First-principles data

At the r2SCAN meta-GGA level, Cl at the Σ11 (113)[1-10] symmetric tilt grain boundary of fcc Ag (solute concentration at the boundary of 1 atom/0.70 nm²) (remark: not checked against measurements) shows a free-surface segregation energy, ΔE_seg^FS, relative to substitutional solute in bulk Ag, for the lowest-energy site on either fracture surface (negative = segregation favored) of -2.07 eV.